Simulation summary

Within r2SCAN, CaMg2Ag4Zn [R-3m] is found to have an imaginary dielectric function ε$_2$ (interband only) at 3 eV of 6.2 and an imaginary dielectric function ε$_2$ (interband only) at 5 eV of 3.3.

Within r2SCAN, InAu$_2$Te [P4/mmm] is found to have an imaginary dielectric function ε$_2$ (interband only) at 3 eV of 9.5 and an imaginary dielectric function ε$_2$ (interband only) at 5 eV of 3.7.

Within r2SCAN, W$_4$ZrY [F$\bar{4}$3m] is found to have an imaginary dielectric function ε$_2$ (interband only) at 0.5 eV of 92, an imaginary dielectric function ε$_2$ (interband only) at 0.75 eV of 54, an imaginary dielectric function ε$_2$ (interband only) at 1 eV of 40, an imaginary dielectric function ε$_2$ (interband only) at 1.25 eV of 29, an imaginary dielectric function ε$_2$ (interband only) at 1.5 eV of 26 and an imaginary dielectric function ε$_2$ (interband only) at 2 eV of 34.

VSi2 [Fddd] was studied in r2SCAN, where its imaginary dielectric function ε$_2$ (interband only) at 0.5 eV equals 13, its imaginary dielectric function ε$_2$ (interband only) at 0.75 eV equals 7.6, its imaginary dielectric function ε$_2$ (interband only) at 1 eV equals 11, its imaginary dielectric function ε$_2$ (interband only) at 1.25 eV equals 18, its imaginary dielectric function ε$_2$ (interband only) at 1.5 eV equals 26 and its imaginary dielectric function ε$_2$ (interband only) at 2 eV equals 24.

EuPdCuP2 [I-4m2] was studied in r2SCAN, where its imaginary dielectric function ε$_2$ (interband only) at 0.5 eV equals 18, its imaginary dielectric function ε$_2$ (interband only) at 0.75 eV equals 34, its imaginary dielectric function ε$_2$ (interband only) at 1 eV equals 21, its imaginary dielectric function ε$_2$ (interband only) at 1.25 eV equals 15, its imaginary dielectric function ε$_2$ (interband only) at 1.5 eV equals 17 and its imaginary dielectric function ε$_2$ (interband only) at 2 eV equals 14.

Within r2SCAN, TiAgAu [P4/nmm] is found to have an imaginary dielectric function ε$_2$ (interband only) at 3 eV of 12 and an imaginary dielectric function ε$_2$ (interband only) at 5 eV of 6.2.

Within r2SCAN, Ru$_5$MoY$_2$B$_2$ [P4/mbm] is found to have an imaginary dielectric function ε$_2$ (interband only) at 0.5 eV of 46, an imaginary dielectric function ε$_2$ (interband only) at 0.75 eV of 36, an imaginary dielectric function ε$_2$ (interband only) at 1 eV of 28, an imaginary dielectric function ε$_2$ (interband only) at 1.25 eV of 26, an imaginary dielectric function ε$_2$ (interband only) at 1.5 eV of 28 and an imaginary dielectric function ε$_2$ (interband only) at 2 eV of 31.

Within r2SCAN, Rh$_3$ScLa$_2$Ge$_4$ [P$\bar{4}$m2] is found to have an imaginary dielectric function ε$_2$ (interband only) at 0.5 eV of 60, an imaginary dielectric function ε$_2$ (interband only) at 0.75 eV of 45, an imaginary dielectric function ε$_2$ (interband only) at 1 eV of 32, an imaginary dielectric function ε$_2$ (interband only) at 1.25 eV of 18, an imaginary dielectric function ε$_2$ (interband only) at 1.5 eV of 19 and an imaginary dielectric function ε$_2$ (interband only) at 2 eV of 12.